PBE run on YbAu2In in Fm-3m finished: density = 13.05 g/cm³, energy above competing phases = -2 meV/atom, cohesive energy = 3.16 eV/atom, states at Fermi level = 0.73 per eV per atom
r2SCAN+rVV10 run on Li2CuGaP2 in I-42d finished: density = 3.93 g/cm³, energy above competing phases = 36 meV/atom, cohesive energy = 3.47 eV/atom
r2SCAN run on PaUTiO6 in P-1 finished: density = 9.00 g/cm³, energy above competing phases = 21 meV/atom, cohesive energy = 7.35 eV/atom
optB86b-vdW run on K4PdS3 in Immm finished: density = 2.87 g/cm³
r2SCAN run on MoNiSi in Pnma finished: density = 8.06 g/cm³, energy above competing phases = -30 meV/atom, cohesive energy = 5.47 eV/atom, states at Fermi level = 0.55 per eV per atom
r2SCAN run on Na3FeO2 in Fmmm finished: density = 2.49 g/cm³, energy above competing phases = 90 meV/atom, cohesive energy = 3.50 eV/atom
r2SCAN run on ErOs2Si2 in I4/mmm finished: density = 12.20 g/cm³, energy above competing phases = -107 meV/atom, states at Fermi level = 0.53 per eV per atom
r2SCAN+rVV10 run on cubic antiperovskite Ba3SbN finished: density = 5.53 g/cm³, energy above competing phases = 63 meV/atom, cohesive energy = 3.92 eV/atom
r2SCAN+rVV10 run on Th3Ni3As4 in I-43d finished: density = 10.14 g/cm³, energy above competing phases = -52 meV/atom, cohesive energy = 5.79 eV/atom
r2SCAN run on NaInS2 in R-3m finished: density = 4.00 g/cm³, energy above competing phases = -72 meV/atom, cohesive energy = 3.45 eV/atom
r2SCAN run on AlSi3C4H in P-3m1 finished: density = 2.83 g/cm³, energy above competing phases = 86 meV/atom, cohesive energy = 5.79 eV/atom
r2SCAN run on CsCoF3 in R-3m finished: density = 5.00 g/cm³, cohesive energy = 4.19 eV/atom
r2SCAN run on CsKFe2S4 in P-1 finished: density = 3.11 g/cm³, energy above competing phases = 2 meV/atom, cohesive energy = 3.90 eV/atom
r2SCAN+rVV10 run on NbVS4Cl4 in C2 finished: density = 3.29 g/cm³, energy above competing phases = 35 meV/atom, cohesive energy = 4.09 eV/atom
LAK run on Sr3Ca3P4 in P3m1 finished: density = 2.82 g/cm³, energy above competing phases = 18 meV/atom
r2SCAN+U run on Sr3Pb3Fe2O12 in R3 finished: density = 7.29 g/cm³, energy above competing phases = 61 meV/atom
r2SCAN run on YPtGa2 in P63/mmc finished: density = 9.30 g/cm³, energy above competing phases = 42 meV/atom, cohesive energy = 4.84 eV/atom, states at Fermi level = 0.32 per eV per atom
PBE run on Pb2S4O6(SO4) in C2 finished: density = 4.12 g/cm³, energy above competing phases = 42 meV/atom, cohesive energy = 4.24 eV/atom
r2SCAN run on Cs4BSe2I3 in C2/m finished: density = 4.06 g/cm³, energy above competing phases = 44 meV/atom, cohesive energy = 3.12 eV/atom
r2SCAN+U run on CsFe2F7 in Cmcm finished: density = 3.83 g/cm³, energy above competing phases = 11 meV/atom
PBE run on TaNb4B5 in Cmcm finished: density = 8.80 g/cm³, energy above competing phases = -1 meV/atom, cohesive energy = 7.54 eV/atom, states at Fermi level = 0.25 per eV per atom
PBE run on potassium iron disulfide (KFeS2) in C2/c finished: density = 2.63 g/cm³, energy above competing phases = -48 meV/atom, cohesive energy = 3.84 eV/atom; vs experimental value: density 2.563 g/cm³
r2SCAN run on Li2BaSn in P63mc finished: density = 3.64 g/cm³, energy above competing phases = 51 meV/atom, cohesive energy = 2.63 eV/atom, states at Fermi level = 0.02 per eV per atom
r2SCAN+U run on MgMnGe2O6 in C2/c finished: density = 4.67 g/cm³, energy above competing phases = 16 meV/atom